Computed values

When WNbTa$_2$O$_8$ [P-1, no. 2] is calculated with GGA-PBEsol (remark: doubtful: the cell and its end members may not have kept one structure), the formation energy referenced to the C2/m phases of Nb$_3$WO$_8$ and Ta$_3$WO$_8$ is -5.619 meV per atom.